formula, space group, case, theory, remark, result
trigonal Al2 Mg1 Si2(10-10), No. 164, "top layer a half-occupied layer of Mg, then AlSi", r²SCAN, -, outer atoms move out from slab middle (Mg) -0.51 Å
orthorhombic Al1 N1 O2 Zn2, No. 36, "point defect C_{N}, in equilibrium with the phases into which the crystal would decompose", r2SCAN with HSE06 band edges, further charges may be stable, formation energy with Fermi level in mid gap 4.85 eV
tetragonal Na1 P1 Zn1, No. 129, point defect O_{P}, r2SCAN with HSE06 band edges, further charges may be stable, zero phonon line (hole capture at charge -1) 1.17 eV; relaxation energy (hole capture at charge -1) 0.38 eV; mean phonon energy (hole capture at charge -1) 28 meV; lower bound on the Huang Rhys factor (hole capture at charge -1) 13.5; classical barrier to nonradiative capture (hole capture at charge -1) 0.40 eV; emission peak if radiative (hole capture at charge -1) 0.79 eV
rhombohedral Ag2 Mg1 Y4 Zn1(0001), No. 166, "top layer Y, then Zn", r²SCAN, -, work function 2.8 eV
SrRh2O4, Pmmn, "(001) surface, ending in half a plane of O over half a plane of Rh, Sr, half a plane of O and 4 O", r²SCAN, -, surface energy 1.7 J/m²
monoclinic strontium dialuminate (SrAl4O7), No. 15, "point defect V_{Sr}, in the growth that favours it most", r2SCAN with HSE06 band edges, further charges may be stable, formation energy with Fermi level in mid gap 2.34 eV
tetragonal Cd1 Mg30 O32 Zn1(001), No. 123, "top layer Mg8O7, then O, from the bulk band edges", r²SCAN, -, ionization potential 4.7 eV
perovskite potassium magnesium fluoride, No. 221, -, r2SCAN with HSE06 band edges, only lower bounds, p type limit above valence band -0.30 eV; n type limit below conduction band 0.92 eV